First-principles data

alpha-Al2O3, F_O-H_i complex, charge -1, spin 1/2, about C1 symmetry, nucleus: Al with 1 H at 1.58 Å and 5 O at 1.88 to 2.15 Å, 3.6 Å from the atom with the most spin / r²SCAN on HSE06 geometries (remark: this charge is never the stable one; the isotropic part lacks core polarization) / isotropic ²⁷Al HFCC 286 MHz / ²⁷Al anisotropic hyperfine constant b (A∥ = a + 2b) 9.72 MHz
AlN(0001) surface terminated by NH2 on three quarters of the top Al and by NH3 on the remaining quarter, reaction N-H* + HfCp(NMe2)3 → N-Hf(NMe2)3* + CpH (HfCp(NMe2)3 = (cyclopentadienyl)tris(dimethylamido)hafnium), cell footprint 1.00 nm² / optB88-vdW//r²SCAN+rVV10 (remark: not checked against measurements; other bonds change too; the polar slab has an unscreened field) / reaction energy between isolated reactants and isolated products 0.40 eV
oxygen vacancy defect in an amorphous SiO2 capacitor with top and bottom TaN(001) electrodes and 4.0 more oxygen atoms per nm², in amorphous SiO2, 3.9 Å from the outermost electrode layer at interface 1, site with 2 Si nearest neighbours, areal density 8.0×10¹³ cm⁻² / DFT (r2SCAN) (remark: one site in one model; in the electrode's N vacancy, the O ends in a void beside the site; not checked against measurements) / oxygen scavenging energy of this site, with the O ending as an interstitial in the electrode interior (negative = favorable) 3.98 eV / ΔE(O at this site + existing V_N in electrode → O on the N site), negative if downhill 3.87 eV
amorphous HfO2 with 6.7 OH per nm², reaction C3H9OSi* + H* → C3H10OSi at a full inhibitor layer of (dimethylamino)trimethylsilane (bound by SiMe3(NMe2) + H* → SiC3H9* + C2H7N; 2.5 per nm²), 1.19 nm² cell / transition-state theory on optB88-vdW//r²SCAN+rVV10 (remark: r2SCAN+rVV10 missed its lab check on layers' densities and losses; one patch of a glass that a learned potential made) / activation energy of the forward reaction from the local Arrhenius slope at 250 °C 0.65 eV / log10(k_f/s⁻¹) at 250 °C 6.2 / E_a for desorption of the gaseous product (Arrhenius, 250 °C) 1.45 eV / log10 of the first-order rate constant for desorption of the gaseous product in s⁻¹ at 250 °C 4.5
sphalerite-structure GaN:Sc (33.3 at.% of cations), 0 GPa, Ga32Sc16N48 quasirandom supercell, single configuration / DFT (LDA) (remark: not checked against measurements) / relative energy with respect to the wurtzite phase 33.5 meV per formula unit
Si(111) with a full layer of H, one on each top Si atom, etch step (*Si)SiH(OH)2 + HF(g) + H2O(g) → *SiH + H2O(g) + SiHF(OH)2(g) (HF breaking the last Si-Si back bond, with H2O as the proton's relay), simulation cell with a 1.15 nm² cross-section parallel to the surface / r²SCAN+rVV10 (remark: this method missed its lab check on barriers; a lower path may exist) / activation energy from the adsorbed state 1.73 eV / energy of the transition state relative to the isolated reactants 0.60 eV / backward barrier from the adsorbed product state 2.54 eV
an O vacancy near the interface of SiO2 on GaN(1-100), 2.2 Å into the amorphous SiO2 from interface 2, at a site bonded to 2 Si / DFT (r2SCAN) (remark: one site in one model; the same calculation in HSE06 missed its lab check) / effective correlation energy U_eff at charge state +1 0.15 eV
non-polar orthorhombic (Pbcn) HfO2 with Y on 6.25% of the cation sites, compensating vacancies on 1.56% of the O sites and uncompensated vacancies on 3.12% of the O sites, 0 GPa, Hf30Y2O61 quasirandom supercell, single configuration / r²SCAN+rVV10 (remark: an electronic state is unsure) / effective coordination of Y atoms 4.9 / mean bond length around Y 2.235 Å / effective coordination of Hf atoms 5.6 / mean bond length around Hf 2.076 Å / effective coordination of O atoms 2.9 / mean bond length around O 2.082 Å
unsupported 7-cation-layer (001) slab cleaved from ferroelectric o-Hf0.5Zr0.5O2 (Pca21), polarization axis c, Hf/Zr/Hf/Zr plane sequence, bare slab, positive and negative faces refer to the as-cut polarization / one-shot HSE06 on r²SCAN+rVV10 orbitals and geometries (remark: not checked against measurements; the film left that phase as it relaxed, and what it became depends on the search; the k-mesh can miss a band edge) / ionization potential E_vac − E_VBM at the positively polarized surface 8.21 eV / ionisation potential at the negatively polarised face 8.12 eV / electron affinity of the positive polar surface 2.87 eV / E_vac − E_CBM at the negative polar face 2.77 eV / calculated E_gap (counting any surface states) 5.35 eV
fluorine interstitial defect in a-In-Zn-O, In/Zn = 1/2, site of a threefold-coordinated fluoride anion at charge -1, F–Zn distances of 1.97, 2.05 and 2.40 Å, Fermi energy at the conduction band edge, with respect to ½F2 / DFT (r2SCAN) (remark: a learned potential made the glass; not checked against measurements; one site in one model) / formation energy in charge state -1 -2.88 eV
dissociation of adsorbed CCHCH2CCCH2CH2CHO into adsorbed CCHCH2CCCH2CH2CO and H on Ru(0001) / harmonic transition-state theory on rev-vdW-DF2 (remark: this method missed its lab check on barriers) / lg(k_fwd/s⁻¹) at 200 °C 12.1 / lg(k_fwd/s⁻¹) at 300 °C 12.4 / lg(k_fwd/s⁻¹) at 400 °C 12.6 / common logarithm of the rate constant of the back reaction in s⁻¹ per site, at 300 °C and unit coverages 6.9
low-cristobalite SiO2 (101) facet terminated by single silanols at 4.9/nm², O atom (in C6H20HfN3O3Zr; bonded to H, Zr and Hf) of the adsorbed product of the step Zr-O-H* + Hf(NMe2)4 → Zr-O-Hf(NMe2)3* + HNMe2 (earlier: ZrCl4 binds at O-H and loses Cl as HCl, then H2O replaces the grafted group's Cl with OH, releasing HCl (three times)), surface coverage 0.61 nm⁻² / r²SCAN+rVV10 (remark: the product may have lower forms) / oxygen–hydrogen bond length 0.96 Å / oxygen–zirconium bond length 2.06 Å / oxygen–hafnium bond length 2.31 Å / height above the topmost non-hydrogen atom of the adsorbate-free surface 2.5 Å